Computed values

As measured, unstrained HfO2 (monoclinic, P21/c) has a static permittivity of 18 (298 K, approximate). At the DFT-PBEsol level, monoclinic hafnium oxide (-2.25% biaxial strain in the (001) plane, other dimensions held) shows a static dielectric constant κ of 16.0.

According to DFT-PBEsol, monoclinic KH₂PO₃Te (space group #8) has a static dielectric constant κ of 7.3.

At the DFT-PBEsol level, monoclinic MgCdZn₂O₄ (space group #6) (-1% biaxial strain in the (010) plane) (remark: doubtful: the k-mesh, or the interpolation on it, may be too coarse) shows a static dielectric constant κ of 9.6.

According to DFT-PBEsol, tetragonal FrLiHgSe₂ (space group #119) (remark: doubtful) has a static dielectric constant κ of 14.2.